According to DFT-HSE06, a (110)-oriented PuK$_2$Cl$_6$ surface (space group C2/m, monoclinic) (17.6 Å thick film) has a calculated band gap of 3.05 eV. According to r2SCAN+SOC, a (100)-oriented Bi$_2$AuSr surface (space group P4/nmm, tetragonal) (4.7 Å thick film) (remark: doubtful: it includes the strain energy of another functional's geometry) has a surface energy γ of 0.42 J/m2.